Simulation summary

When MnFe (space group Pm-3m) is calculated with MEAM (force field), the V/N is 12.0 A^3/atom.